Calculated properties

1. SrCoHgGa$_2$ (P4/mmm): HSE03 theoretical band gap E$_g$ 0.0 eV
2. SnGe$_2$SeTe$_2$ (P-3m1), +3% isotropic strain within the (11-20) plane: WC theoretical band gap E$_g$ 0.0 eV
3. Ti$_3$Rh$_2$In$_3$ (P-62m): LAK DOS near E$_F$ (about ±0.2 eV) 0.442 states/eV per atom
4. Sc4MoIr3 (I4/mmm): PBEsol+SOC (remark: doubtful) total magnetic moment per atom 0.1 μ_B/atom
5. ZrPtSSe3 (Cm): HSE06+D3 average distance from the Zr site to its 6 nearest neighbors 2.635 Å
6. Y$_2$C$_3$N$_6$ (C2/m), +2.4% isotropic strain within the (001) plane: LDA theoretical band gap E$_g$ 2.4 eV
7. CrV$_3$P$_4$ (Pm), -1% isotropic strain within the (001) plane: r²SCAN a 5.382 Å, b-axis lattice constant 3.123 Å, c lattice constant 6.100 Å, volumetric mass density 5.325 g/cm³, mean nearest-neighbour distance 2.317 Å, minimum first-shell distance around P 2.296 Å
8. Sr$_2$LaTaO$_6$ (R-3), fixed Ba$_2$LaTaO$_6$ cell: DD-r2SCANH theoretical E$_g$ (direct) 6.263 eV